First-principles data

Compound  Symmetry  System  Theory  Result  experiment
SeS  P212121  Sb substituting for Se (site 2 of 2), 1 in 16  r2SCAN+D3(BJ)  lattice parameter a 6.875 Å; b-axis lattice constant 7.346 Å; c-axis length 8.434 Å; average nearest-neighbor distance at the 2-coordinate dopant site 2.452 Å; volumetric strain based on volume per atom 0.685 %  -
In5Te2Se2S  R3m  Cl_S defect, site fraction 1/4  r²SCAN  lattice parameter a 4.226 Å; c-axis length 53.42 Å; average nearest-neighbor distance at the 6-coordinate dopant site 3.048 Å; volumetric strain based on volume per atom 2.436 %  -
SnGeSe2  P3m1  -  r²SCAN  lattice parameter a 4.062 Å; c-axis length 21.66 Å  -
Sc2N  -  (001) film, about 7 Å thick  GGA-PBEsol  lattice parameter a 4.445 Å; average nearest-neighbour interatomic distance 2.188 Å; out-of-plane distance between the outermost atoms 4.904 Å  -
CdSnZnO3  P2_1/m  Li_Zn defect, site fraction 1/4  r2SCAN+D3(BJ)  lattice parameter a 5.150 Å; b-axis lattice constant 4.314 Å; c-axis length 7.294 Å; average nearest-neighbor distance at the 5-coordinate dopant site 2.090 Å; volumetric strain based on volume per atom -0.823 %  -
rock-salt NbC  Fm-3m  La_Nb defect, site fraction 1/27  r²SCAN  lattice parameter a 4.517 Å; average nearest-neighbor distance at the 6-coordinate dopant site 2.422 Å; volumetric strain based on volume per atom 2.359 %  -
Zr4CuN2  P2_1/m  Hf_Zr defect (16-fold site), site fraction 1/16  r²SCAN  lattice parameter a 3.316 Å; b-axis lattice constant 11.64 Å; c-axis length 5.777 Å; average nearest-neighbor distance at the 2-coordinate dopant site 2.271 Å; volumetric strain based on volume per atom -0.264 %  -
In4Ga4Se5Te3  Pm  -  r2SCAN+D3(BJ)  lattice parameter a 6.962 Å; b-axis lattice constant 4.008 Å; c-axis length 16.86 Å  -
Zr3Ge  I-4  Nb_Zr defect (13-fold site), with 8.33% niobium  r²SCAN  lattice parameter a 11.07 Å; c-axis length 5.444 Å; average nearest-neighbor distance at the 13-coordinate dopant site 3.140 Å; volumetric strain based on volume per atom -1.589 %  -
Hf2ZrIrN  Cmcm  -  r²SCAN  lattice parameter a 3.263 Å; b-axis lattice constant 11.48 Å; c-axis length 8.828 Å  -
VIr3  Pm-3m  -  r²SCAN  lattice parameter a 3.809 Å; crystal density 18.85 g/cm3; average nearest-neighbour interatomic distance 2.694 Å; minimum interatomic distance 2.694 Å  a = 3.812 Å (L1_2)
β-BiTaO4  -  Pd_Ta defect (site 1 of 2), site fraction 1/4  r²SCAN  lattice parameter a 5.506 Å; b-axis lattice constant 7.634 Å; c-axis length 7.722 Å; average nearest-neighbor distance at the 6-coordinate dopant site 1.991 Å; volumetric strain based on volume per atom -2.778 %  -
TiTaO4  P2/c  -  r²SCAN  lattice parameter a 4.704 Å; b-axis lattice constant 5.647 Å; c-axis length 5.050 Å; crystal density 7.249 g/cm3; average nearest-neighbour interatomic distance 1.949 Å; β (conventional cell) 91.11 °  -
AgBi2O3F  P2_1/m  Pb_Ag defect, site fraction 1/4  r²SCAN  lattice parameter a 7.800 Å; b-axis lattice constant 3.581 Å; c-axis length 8.445 Å; average nearest-neighbor distance at the 2-coordinate dopant site 2.417 Å; volumetric strain based on volume per atom 0.822 %  -
HfPdAgIn  F-43m  -  r²SCAN  lattice parameter a 6.625 Å; crystal density 11.59 g/cm3; average nearest-neighbour interatomic distance 2.869 Å; minimum interatomic distance 2.869 Å  -
tugtupite (Na4BeAlSi4O12Cl)  -  Mg_Na defect, site fraction 1/8  r²SCAN  lattice parameter a 8.595 Å; c-axis length 8.859 Å; average nearest-neighbor distance at the 5-coordinate dopant site 2.197 Å; volumetric strain based on volume per atom -0.759 %  -
Sn3GeSe4  Pmn2_1  -  r²SCAN  lattice parameter a 11.95 Å; b-axis lattice constant 6.158 Å; c-axis length 6.052 Å  -
MgLaZn2In  I-4m2  -  r²SCAN  lattice parameter a 4.429 Å; c-axis length 11.46 Å  -
Hf3Zr3C4N2  P-3m1  -  r²SCAN  lattice parameter a 3.280 Å; c-axis length 16.08 Å  -
Co4Pd3Ni3  Cm  -  r²SCAN  lattice parameter a 15.90 Å; b-axis lattice constant 2.602 Å; c-axis length 6.091 Å  -
In2AlTe4  I-42m  Ge substituting for In, 1 in 8  GGA-PBEsol  lattice parameter a 6.923 Å; c-axis length 9.844 Å; average nearest-neighbor distance at the 4-coordinate dopant site 2.853 Å; volumetric strain based on volume per atom -0.455 %  -
La2PdZn4Ga3  P-4m2  -  r²SCAN  lattice parameter a 4.380 Å; c-axis length 10.15 Å  -
MgTi3C  Pm-3m  Cu_Mg defect, site fraction 1/7  r²SCAN  lattice parameter a 4.229 Å; average nearest-neighbor distance at the 12-coordinate dopant site 2.919 Å; volumetric strain based on volume per atom -1.277 %  -
PtPbBi6I12  R-3  -  r2SCAN+D3(BJ)  lattice parameter a 16.01 Å; c-axis length 11.04 Å  -
Cs2SnHgBr6  Fm-3m  -  r²SCAN  lattice parameter a 11.41 Å  -
Ti2W3C2N3  P3m1  -  r²SCAN  lattice parameter a 2.901 Å; c-axis length 14.04 Å  -
SrCuAs  I4_1md  Lu_Sr defect, site fraction 1/10  r²SCAN  lattice parameter a 4.241 Å; c-axis length 14.57 Å; average nearest-neighbor distance at the 12-coordinate dopant site 3.146 Å; volumetric strain based on volume per atom -2.172 %  -
RbCuO  I4/mmm  Sr substituting for Rb, 1 in 12  r²SCAN  lattice parameter a 9.417 Å; c-axis length 5.797 Å; average nearest-neighbor distance at the 4-coordinate dopant site 2.507 Å; volumetric strain based on volume per atom -1.663 %  -
LaScZn2  P4/mmm  -  r²SCAN  lattice parameter a 3.494 Å; c-axis length 7.248 Å  -
Hf4ZrCo5  P4/mmm  -  GGA-PBEsol  lattice parameter a 3.119 Å; c-axis length 15.64 Å; crystal density 12.00 g/cm3; average nearest-neighbour interatomic distance 2.694 Å; minimum interatomic distance 2.681 Å  -
Cd2AlBiO6  R3  Ag_Cd defect (site 2 of 2), site fraction 1/8  r²SCAN  lattice parameter a 5.355 Å; c-axis length 15.01 Å; average nearest-neighbor distance at the 6-coordinate dopant site 2.329 Å; volumetric strain based on volume per atom 0.055 %  -
La8Ge3AsTe4  R-3m  -  r²SCAN  lattice parameter a 8.982 Å; c-axis length 22.48 Å  -